compound, system, method, remark, result
a-HfO₂/a-SiO₂ capacitor with TiN(001) top and bottom electrodes and an extra 1.7 O atoms per nm², N atom (bonded to 6 Ti at 2.09 to 2.13 Å; 3.5 Å from the defect's centre; 2.1 Å into the electrode from the electrode's outer plane against the amorphous HfO2) at interstitial H (3.2 Å into the electrode from the electrode's outer plane against the amorphous HfO2) in a stack, LAK ΔSCF on r2SCAN geometries, "atoms' shifts narrowly missed their lab check; one small model of the interface; the stack has a lower, rebuilt form", "N 1s CEBE (zero at EF, scale calibrated to one measured line) 397.17 eV; N 1s XPS chemical shift from the mean line of the electrode interior in the defect-free stack 0.06 eV"
clean Mo(110) surface, "N atom (in C4H11NSi; bonded to 2 C and Si, and to Mo of the surface) of reacted SiH3(NEt2) (split into C4H11NSi (on Mo) and 2 × H (on Mo)), coverage 0.89 per nm²", PBEsol ΔSCF on r2SCAN+rVV10 geometries, "its lab check passed, but had no case like this; other products may be lower", BE(N 1s) relative to the Fermi edge with single-line experimental calibration 399.18 eV
"distorted, bare (100) slab of cubic TaN", "surface N atom (bonded to 2 Ta, and to C of the adsorbate; 0.8 Å above the adsorbate-free surface's top heavy atom) beside reacted CF (split into C (on N and Ta) and F (on Ta)), coverage 0.65 per nm²", r2SCAN ΔSCF on r2SCAN+rVV10 geometries, "its lab check passed, but had no case like this; the thin slab distorts; the surface is metastable, as it has a lower form; the slab is probably too thin, so it may be 0.4 eV off; other products may be lower", BE(N 1s) relative to the Fermi edge with single-line experimental calibration 397.33 eV; N 1s relative binding energy (substrate line set to zero) -1.09 eV; initial-state contribution to the N 1s core-level shift relative to the substrate peak -1.33 eV; final-state contribution to the N 1s core-level shift relative to the substrate peak 0.24 eV
bare β-Si3N4(0001), "surface N atom (bonded to 2 Si, and to C of the adsorbate; 0.3 Å below the adsorbate-free surface's top heavy atom) beside intact adsorbed C2H4, coverage 0.67 per nm²", r2SCAN ΔSCF on r2SCAN+rVV10 geometries, "its lab check passed, but had no case like this; the surface is metastable, as it has a lower form", "N 1s BE (vs. E_vac of the adsorbate-free surface, one-point calibration to experiment) 404.03 eV; N 1s relative binding energy (substrate line set to zero) 1.39 eV; initial-state contribution to the N 1s core-level shift relative to the substrate peak 1.38 eV; final-state contribution to the N 1s core-level shift relative to the substrate peak 0.01 eV"
nitrided SiO₂ film on the polar 4H-SiC surfaces, N atom (bonded to 3 Si at 1.71 to 1.89 Å; 2.4 Å from the defect's centre; 1.1 Å into the amorphous SiO2 from the interface at the Si face (0001) of 4H-SiC) at interstitial H (charge -1; 2.1 Å into the amorphous SiO2 from the interface at the Si face (0001) of 4H-SiC) in a stack, HSE06 ΔSCF, atoms' shifts narrowly missed their lab check; one small model of the interface, "N 1s BE (vs. 4H-SiC VBM, calibrated to one measured line) 394.36 eV"
clean AlN(101̄0) surface, "surface N atom (bonded to 3 Al, and to C of the adsorbate; level with the adsorbate-free surface's top heavy atom) beside intact adsorbed hexafluorobutadiene, coverage 1.08 per nm²", PBEsol ΔSCF on r2SCAN+rVV10 geometries, "its lab check passed, but had no case like this; at best metastable, as a reacted form is lower", "N 1s BE (vs. E_vac of the adsorbate-free surface, one-point calibration to experiment) 402.68 eV; N 1s relative binding energy (substrate line set to zero) 1.33 eV"
SiO2 on Si(001) (model 3), added N atom (bonded to 1 H at 1.01 Å and 2 Si at 1.68 to 1.71 Å; 1.1 Å into the Si from the interface) at a regular Si-Si bond with added NH (charge 0; 1.2 Å into the Si from the interface) in a stack, r2SCAN ΔSCF on HSE06 geometries, atoms' shifts narrowly missed their lab check; one small model of the interface, "N 1s BE (vs. Si VBM, calibrated to one measured peak) 397.21 eV"
"4H-SiC(0001), with one OH on each top Si atom", "N atom (in C6H18N3Ti; bonded to 2 C and Ti; one of 3 alike) of the adsorbed product of the step O-H* + Ti(NMe2)4 → O-Ti(NMe2)3* + HNMe2, coverage 1.02 per nm²", HSE06 ΔSCF on r2SCAN+rVV10 geometries, "its lab check passed, but had no case like this; an idealized termination; the product may have lower forms", "N 1s BE (vs. E_vac of the adsorbate-free surface, one-point calibration to experiment) 402.86 eV"
clean Si(100)-p(2×2) with buckled dimers, "N atom (bonded to H, C and Si) of intact adsorbed SiH2(NHtBu)2, coverage 0.42 per nm²", PBEsol ΔSCF on r2SCAN+rVV10 geometries, "its lab check passed, but had no case like this; at best metastable, as a reacted form is lower", "N 1s BE (vs. E_vac of the adsorbate-free surface, one-point calibration to experiment) 403.42 eV"
"hydroxylated m-HfO₂(1̄11) with 2.3 terminal OH, 2.3 bridging OH and 2.3 H₂O per nm²", "N atom (in C6H19HfN3; bonded to 2 C and Hf, and to Hf of the surface) of reacted Hf(NMe2)4 (split into C6H19HfN3 (with H from the slab, on Hf and O) and C2H7N (with H from the slab, with no bond to the surface)), coverage 0.76 per nm²", r2SCAN ΔSCF on r2SCAN+rVV10 geometries, "its lab check passed, but had no case like this; other products may be lower", "N 1s BE (vs. E_vac of the adsorbate-free surface, one-point calibration to experiment) 402.80 eV"
α-cristobalite SiO2(101) with 4.9 F per nm², "N atom (in C6H18N3Zr; bonded to 2 C and Zr, and to Si of the surface) of reacted Zr(NMe2)4 (split into C6H18FN3Zr (with F from the slab, on O and Si) and C2H6N (on Si)), coverage 0.61 per nm²", r2SCAN ΔSCF on r2SCAN+rVV10 geometries, "its lab check passed, but had no case like this; other products may be lower", "N 1s BE (vs. E_vac of the adsorbate-free surface, one-point calibration to experiment) 405.15 eV"
TaN–monoclinic HfO₂–TaN junction with all three layers (001)-oriented, N atom (bonded to 3 Ta at 2.06 to 2.68 Å and 2 Hf at 2.10 to 2.15 Å; 0.8 Å from the defect's centre; 1.5 Å into the monoclinic HfO2(001) from the electrode's outer plane) at an O vacancy (1.9 Å into the monoclinic HfO2(001) from the electrode's outer plane) in a stack, LAK ΔSCF on r2SCAN geometries, "atoms' shifts narrowly missed their lab check; one small model of the interface; the stack has a lower, rebuilt form; atoms move off their sites", "N 1s CEBE (zero at EF, scale calibrated to one measured line) 396.96 eV; N 1s XPS chemical shift from the mean line of the electrode interior in the defect-free stack -0.67 eV"